We ran BEEF-vdW on rescaled rev-vdW-DF2 geometries on B substituting for one Rh atom at a depth of 0.2 Å in Al/Rh-terminated RhAl(110) (remark: the same calculation in rev-vdW-DF2 missed its lab check on pure metals) and found that its reaction energy of B-for-Rh substitution by BH<sub>3</sub> gas, with 3/2 H<sub>2</sub>(g) and solid Rh as by-products is 2.50 eV and its energy of segregation from the corresponding site 4.3 Å deep to this site (negative if favorable) is -1.19 eV.